DFT results

Calculations on a surface Ti atom (bonded to 5 N, and to N of the adsorbate; 0.2 Å above the adsorbate-free surface's top heavy atom) beside the adsorbed product of the step SiH2(NHtBu)2 → SiH2(NHtBu)* + NHtBu* on pristine TiN(100) (adsorption density 0.86 nm⁻²) with RPBE ΔSCF on r2SCAN+rVV10 geometries (remark: its lab check passed, but had no case like this; the program warned about the relaxation's electronic state; its calibration, in a metal, may not carry over; the product may have lower forms) yield a Ti 2p3/2 BE (vs. EF, one-point calibration to experiment) of 455.21 eV.